DFT results

PdPt11Te6 [No. 8], middle pair / r2SCAN+SOC (remark: doubtful: it includes the strain energy of another functional's geometry) / pairwise interaction energy ΔE_int (positive = repulsive): 0.272 eV
GdPd2Si2 [No. 69] / PBEsol / incompressibility: 141 GPa
Pt4S2Se3Te3, substitutional bromine impurity at the tellurium site (Br_Te) (site 1 of 3) in a sheet, site fraction 1/6 / r2SCAN+D3(BJ)-ATM (remark: doubtful) / work function: 4.20 eV
orthorhombic V2O5 [No. 59], (100)-oriented surface, thickness t = 3.5 Å / HSE06 / valence band maximum below the vacuum level: 9.16 eV
YWC2 [No. 62] / LDA / density of states within about 0.4 eV of the Fermi energy: 0.332 states/eV per atom
MoGeO4 [No. 109], neutral molybdenum vacancy (V_Mo), 24 atoms per supercell / r²SCAN / mean outward NN displacement Δr around the defect: 0.104 Å / maximum atomic displacement in the host lattice: 0.505 Å
Ca2AuP [Cm] / r²SCAN / V/N: 27.0 Å3/atom
Hf2PtSe3Te3 [No. 8] / r2SCAN+D3(BJ) / enthalpy of formation: -0.95 eV atom⁻¹
Hf2RhAu3 [No. 99], (110)-oriented surface, thickness t = 7.4 Å / r²SCAN / average nearest-neighbor distance ⟨dNN⟩: 2.753 Å / z_max − z_min of the slab's atomic positions: 5.105 Å / min. internuclear distance: 2.604 Å
Ga5N2P3 [Imm2], (100) surface, 3.6 Å film / HSEsol / calculated bandgap energy: 2.96 eV
ordered Ga0.5In0.5As [No. 26], (110)-oriented surface, thickness t = 10.7 Å / HSE06 / calculated minimum direct band gap: 1.404 eV; vs experiment: Ga0.5In0.5As (alloy, F-43m): band gap = 0.72 eV (polycrystal, 300 K, direct, n = 5e16 to 2.5e18 cm-3, photoconductivity)
AuAs2OF11 [P1], close pair / r²SCAN (remark: doubtful: it includes the strain energy of another functional's geometry) / pairwise interaction energy ΔE_int (positive = repulsive): 0.618 eV
TiCoNi2Al2, (010) thin film, ~12 Å thick, indexed on the ordered crystal's axes, outermost Al replaced by Cu / PBEsol / average nearest-neighbor distance ⟨dNN⟩: 2.419 Å / distance between the outermost atomic planes: 10.10 Å / first-neighbor distance from a substitutional site to the film's host atoms: 2.488 Å
Ba2PtAl [R3m], (11-20) surface, 8.9 Å film / HSEsol (remark: doubtful: it includes the strain energy of another functional's geometry) / γ_surf: 0.50 J m-2
TaAlB [No. 63] / LDA / density of states within about 0.2 eV of the Fermi energy: 0.345 states/eV per atom
1T-HfSe2 [P-3m1], Mo substituting for Hf, 1 in 9 / PBEsol (remark: doubtful: it includes the strain energy of another functional's geometry) / ΔE_sub: 3.70 eV
ZnInPO [No. 26] / LDA / density of states within about 0.4 eV of the Fermi energy: 0.108 states/eV per atom
double perovskite La2ZnTiO6, (010)-oriented surface, thickness t = 5.6 Å / r2SCAN+rVV10 / conduction band minimum below the vacuum level: 1.88 eV
CoCu2Al [No. 160] / PET-OMat-S (machine-learned potential) (remark: without LO-TO splitting) / highest Γ-point phonon frequency: 326 1/cm
HfFe5B2 [No. 71] / optPBE-vdW / density of states within about 0.4 eV of the Fermi energy: 0.688 states/eV per atom / spin polarization near the Fermi level: -20.98 % / maximum local spin moment: 1.986 Bohr magnetons
Sc2BiSbTe6 [Cm], sheet, 2 layers / PET-OMAD-S+D3(BJ) (machine-learned potential) / cleavage energy: 0.68 J m-2
BaRa2Al3Si3H3 [R3] / PET-MAD-S 1.6 (machine-learned potential) / incompressibility: 46 GPa
Y2Au2Bi [P4/mbm], (100) surface, 7.9 Å film / HSE06 / work function: 3.73 eV
In4GaTe3Se2 [Cm], neutral Se vacancy (next to 3 Ga and 3 In), 30-atom cell / HSE06 / density of states within about 0.4 eV of the Fermi energy: 0.310 states/eV per atom
LaIr2GeP [No. 129] / PBEsol / density of states within about 0.4 eV of the Fermi energy: 0.524 states/eV per atom
Cr5Ir [No. 123], neutral iridium vacancy (V_Ir), Cr-rich limit, 24-atom supercell / r²SCAN (remark: doubtful) / ΔEf: 1.65 eV
α-TeO2 [No. 92], substitutional phosphorus impurity at the oxygen site (P_O), x_P = 6.25% / r²SCAN / calculated maximum bandgap in the neighbourhood of the Fermi energy: 1.138 eV / calculated energy gap between occupied and unoccupied states: 0.371 eV; vs experiment: undoped TeO2 (α, P41212): optical gap = 3.75 eV
CuMoO4-III, substitutional hafnium impurity at the copper site (Hf_Cu), site fraction 1/4 / r2SCAN+rVV10 (remark: not the ground state; doubtful: it includes the strain energy of another functional's geometry) / ΔE_sub: -8.08 eV
MnIr4 [No. 87], (110)-oriented surface, thickness t = 4.2 Å / HSE06 (remark: not the ground state) / work function: 4.89 eV
Fe4OF7 [No. 44], substitutional osmium impurity at the iron site (Os_Fe) (site 1 of 3), site fraction 1/12 / PBEsol / lattice constant a: 5.665 Å / lattice parameter b: 7.106 Å / length of lattice vector c: 6.863 Å / mean dopant-site bond length (CN = 6): 2.017 Å / change in average atomic volume: 0.779 %
Zn2GaNO2 [No. 36], substitutional cadmium impurity at the gallium site (Cd_Ga), site fraction 1/6 / GW (G0W0 from r2SCAN) / calculated maximum bandgap in the neighbourhood of the Fermi energy: 0.690 eV
Sb2Te5 [C2/m], sheet, 1 layer / rVV10 / cleavage energy: 0.37 J m-2